DFT results

butanal adsorbed on hydroxylated monoclinic ZrO2(-111), with 4.5 bridging OH per nm², coverage 0.75 per nm², intact; r2SCAN+rVV10 (remark: not checked against measurements; a bond of the surface opens); adsorption energy E_ads (negative = exothermic) -1.40 eV
SiCl3I adsorption on Si-terminated MnP-type RhSi(011), axes ordered b < a < c; rev-vdW-DF2 (remark: this method missed its lab check); E_ads (negative if bound) -0.68 eV; formation energy with HCl(g), SiH4(g), HI(g) and H2(g) as reference species -3.68 eV
atomic I adsorbed on Si-terminated Mo3Si(110); RPBE//rev-vdW-DF2 (remark: the same calculation in rev-vdW-DF2 missed its lab check); E_ads (negative if bound) -2.02 eV; E_form using HI gas and H2 gas as references -0.99 eV
NO on Ru(0001) precovered with 0.25 ML O in hcp sites, (2×2) cell, coverage 0.99 per nm², intact; RPBE (remark: not checked against measurements); adsorption energy E_ads (negative = exothermic) -2.21 eV
N2H4 adsorbed on bare α-Al2O3(0001), coverage 0.73 per nm², intact; ωB97M-V//r2SCAN+rVV10; adsorption energy E_ads (negative = exothermic) -1.97 eV
adsorbed PH3 on alpha-quartz SiO2(0001), 9.7 geminal SiOH/nm², coverage 0.70 per nm², intact; ωB97M-V//r2SCAN+rVV10 (remark: the same calculation in r2SCAN+rVV10 missed its lab check); adsorption energy E_ads (negative = exothermic) -0.26 eV
SiCl3OC(CH3)(CHC(CH3)(O))/NiSi(111) (Ni/Si termination); optB88-vdW//rev-vdW-DF2 (remark: the same calculation in rev-vdW-DF2 missed its lab check; a lower, chelated state may have been missed); E_ads (negative if bound) -2.31 eV; formation energy relative to CH4(g), H2O(g), SiH4(g), HCl(g) and H2(g) -0.03 eV
MoOF3/Mo(111); optB88-vdW//rev-vdW-DF2 (remark: the same calculation in rev-vdW-DF2 missed its lab check; some starts fell apart, so it may be short-lived); E_ads (negative if bound) -5.60 eV; E_f (vs. Mo(s), HF(g), H2O(g), H2(g)) -5.91 eV
PH3 on the Al-terminated (100) surface of RuAl; r2SCAN+rVV10//rev-vdW-DF2 (remark: the same calculation in rev-vdW-DF2 missed its lab check); E_ads (negative if bound) -0.79 eV
CoCp2 adsorbed on amorphous Si3N4 with 4.3 NH2 and 4.3 NH per nm², coverage 0.86 per nm², intact; RPBE-D3//r2SCAN+rVV10 (remark: not checked against measurements; one small patch, and a learned potential made the glass; the surface is metastable, as it has a lower form); adsorption energy E_ads (negative = exothermic) -0.74 eV
H2O on amorphous HfO2 bearing 6.7 nm⁻² F, coverage 0.84 per nm², intact; HSE06-D3//r2SCAN+rVV10 (remark: not checked against measurements; one small patch, and a learned potential made the glass; the surface is metastable, as it has a lower form; a bond of the surface opens); adsorption energy E_ads (negative = exothermic) -1.32 eV
RhF6/RhAl(110) with mixed Al/Rh termination; rev-vdW-DF2 (remark: this method missed its lab check; some starts fell apart, so it may be short-lived); E_ads (negative if bound) -5.40 eV; E_form (ref. Rh(s), HF(g), H2(g)) 1.90 eV
RuO4 adsorbed on a free monolayer of WSe2, coverage 0.66 per nm², intact; HSE06-D3//r2SCAN+rVV10 (remark: not checked against measurements; the gap nearly closes, so it's sensitive to the cell and method); adsorption energy E_ads (negative = exothermic) -0.62 eV
SiHF3 adspecies on the Si termination of tetragonal MoSi2(112); RPBE//rev-vdW-DF2 (remark: the same calculation in rev-vdW-DF2 missed its lab check); E_ads (negative if bound) 0.09 eV; ΔE_form with HF, SiH4 and H2 gases as the energy reference -3.43 eV
RuO4 adsorbed on bare RuO2(110), coverage 0.85 per nm², intact; r2SCAN+rVV10 (remark: this method missed its lab check; the slab's magnetism is unchecked; the slab's magnetism is probably much exaggerated); adsorption energy E_ads (negative = exothermic) -2.77 eV
SiCl4 on the clean SrO-terminated tetragonal SrTiO3(001) surface, coverage 0.83 per nm², intact; r2SCAN+rVV10 in VASP (remark: not checked against measurements; the real surface's reconstruction is left out; a bond of the surface opens); adsorption energy E_ads (negative = exothermic) -3.26 eV